Computed values

According to r²SCAN+rVV10, monoclinic CsAgPuSeS2 [P2_1/m, no. 11] has a net moment of 0.67 μB per atom.

According to r²SCAN+U, orthorhombic MgW2O6 [Pmn2_1, no. 31] has a net moment of 0.00 μB per atom.

According to r²SCAN+rVV10, tetragonal CsIrP [P4/nmm, no. 129] has a net moment of 0.08 μB per atom.

At the r2SCAN meta-GGA level, tetragonal MgFePd14 [P4/mmm, no. 123] shows a net moment of 0.45 μB per atom.

According to r²SCAN+U, trigonal YCrUO6 [P-31c, no. 163] has a net moment of 0.00 μB per atom.

According to r2SCAN meta-GGA, orthorhombic La3AlSi2 [Pnma, no. 62] has a net moment of 0.00 μB per atom.

At the r2SCAN meta-GGA level, monoclinic V4P3 [C2/m, no. 12] shows a net moment of 0.00 μB per atom.

At the r2SCAN meta-GGA level, orthorhombic Bi2ZrF11 [Ibam, no. 72] shows a net moment of 0.00 μB per atom.

At the r2SCAN meta-GGA level, orthorhombic Gd3InS6 [Pnnm, no. 58] shows a net moment of 0.00 μB per atom.

At the r2SCAN meta-GGA level, ScMnCoP2 [I-4m2] shows a net moment of 0.00 μB per atom.

According to r²SCAN+U, veszelyite (Cu2Zn(PO4)(OH)3·2H2O) has a net moment of 0.00 μB per atom.

According to r2SCAN meta-GGA, cubic CsNa4Ag3F12 [Im-3, no. 204] has a net moment of 0.10 μB per atom.

At the r2SCAN meta-GGA level, Hf2Co5ZnB2 [P4/mbm] shows a net moment of 0.00 μB per atom.

According to r2SCAN meta-GGA, cubic TiMn3Co4 [Im-3m, no. 229] has a net moment of 1.65 μB per atom.

According to r2SCAN meta-GGA, orthorhombic Sr3LaAl3TaO12 [Cmmm, no. 65] has a net moment of 0.04 μB per atom.

According to r2SCAN meta-GGA, Sc11Cu4In9 [Cmmm] has a net moment of 0.00 μB per atom.

According to r²SCAN+U, orthorhombic CaFeO3 (calcium ferrate(IV)) [Imma, no. 74] has a net moment of 0.80 μB per atom.

At the r²SCAN+rVV10 level, tetragonal CePaSe4 [P4/mmm, no. 123] shows a net moment of 0.17 μB per atom.

At the r2SCAN meta-GGA level, Ru2RhPt6 [C2/m] shows a net moment of 0.00 μB per atom.

According to r²SCAN+U, triclinic Li3Ni5OF11 [P1, no. 1] has a net moment of 0.30 μB per atom.

At the r²SCAN+rVV10 level, triclinic RbCu2ThCl8 [P-1, no. 2] shows a net moment of 0.00 μB per atom.

According to r²SCAN+rVV10, trigonal CsLiReCl6 [P312, no. 149] has a net moment of 0.00 μB per atom.

According to r2SCAN meta-GGA, tetragonal VCr2Mn [I4/mmm, no. 139] has a net moment of 0.03 μB per atom.

At the r²SCAN+U level, Tl2SrV3F12 [C2/m] shows a net moment of 0.17 μB per atom.

At the r²SCAN+rVV10 level, monoclinic Ba6P3S [P2_1/c, no. 14] shows a net moment of 0.10 μB per atom.

At the r²SCAN+rVV10 level, RbLiTcCl6 [P-31c] shows a net moment of 0.00 μB per atom.

According to r2SCAN meta-GGA, monoclinic Gd3(BO3)2F3 [C2/c, no. 15] has a net moment of 0.50 μB per atom.

At the r2SCAN meta-GGA level, orthorhombic Ni5Ir [Cmmm, no. 65] shows a net moment of 0.79 μB per atom.

At the r²SCAN+rVV10 level, orthorhombic Cs2MnSnSe4 [Fddd, no. 70] shows a net moment of 0.00 μB per atom.

At the r2SCAN meta-GGA level, monoclinic Na2ScPaS4 [P2/m, no. 10] shows a net moment of 0.00 μB per atom.

At the r2SCAN meta-GGA level, trigonal CuZnPdF6 [P-31c, no. 163] shows a net moment of 0.11 μB per atom.

At the r2SCAN meta-GGA level, tetragonal Cu2OI [I-42d, no. 122] shows a net moment of 0.25 μB per atom.